Compound & Symmetry & Theory & Mean atomic volume [Å³ per atom] \\
\hline
C2 Hf2 N1 Ta1 & P-3m1 & DFT (PBEsol) & 11 \\